Computed values

Calculations on a neutral V(S) center (site 2 of 4) in Mg₃Zn₃S₄Se₂ (space group Cm) (36 atoms/cell) with r²SCAN yield a computed widest gap in the density of states around EF of 1.859 eV and a computed energy gap between occupied and unoccupied states of 1.859 eV.
Calculations on a Sn(Sb) center in strontium bismuth antimonide Sr₄Bi₂Sb (space group I4̄2d) (1/4 substitution) with r²SCAN yield a ΔE_sub of 1.45 eV.
Calculations on a Zn(Al) center (next to 4 As) in In₃Al₂As₄Sb (space group C2) (1/6 substitution) with GGA-PBEsol yield a ΔE_sub of 0.87 eV.
With HSE, we obtain for the (100) surface of strontium lanthanum silver selenide SrLaAgSe₃ (space group P2₁/m) (15.3 Å thick film) a surface energy of 0.68 J/m².
Calculations on the cesium rubidium lead bromide CsRb₃Pb₄Br₁₂ (space group Im3̄m) with r²SCAN yield a cell volume per atom of 41.6 Å3/atom.
With r²SCAN+D3(BJ), we obtain for a neutral Caᵢ center in Ca₃Cu₂O₄Br₂ (space group I4/mmm) (33 atoms/cell) an electronic density of states near the Fermi level (within about 0.4 eV) of 0.118 states/eV per atom.
Calculations on the (010) surface of Sc₂IrCoGa₄ intermetallic (space group Amm2) (6.1 Å thick film) with r²SCAN yield a mean nearest-neighbour distance of 2.501 Å, a separation of the film's two opposite outermost atomic planes of 4.211 Å and a shortest interatomic distance of 2.378 Å.
With r²SCAN, we obtain for Ag₁₄MnAu intermetallic (space group P1̄) a magnetic moment of 0.28 μ_B/atom.